Calculations on Sr3Pd2As3 [Cmcm] (gap: HSE06) with Meep, on r²SCAN yield a mask ΔBF between two pitches of 6.9 nm and a dense-line contrast of the mask of 96.6 %.
With Meep, on r²SCAN, we obtain for HfTi2N4 [Cmcm] (gap: HSE06) a mask ΔBF between two pitches of 6.5 nm and a dense-line contrast of the mask of 98.7 %.
With an index that was given by hand, we obtain for ZnRuO4 [P2/c] (gap: HSE06) (remark: with an index that was given by hand) a mask ΔBF between two pitches of 8.8 nm, a thickness for OD 3 at 193 nm of 117 nm, a dense-line contrast of the mask of 100 %, a film n at 193 nm of 1.82 and a film extinction coefficient at 193 nm of 0.91.
With an index that was given by hand, we obtain for Er2Rh3Si [R-3m] (gap: HSE06) (remark: with an index that was given by hand) a mask ΔBF between two pitches of 11.8 nm, a thickness for OD 3 at 193 nm of 56 nm, a dense-line contrast of the mask of 93.2 %, a film n at 193 nm of 1.16 and a film extinction coefficient at 193 nm of 2.00.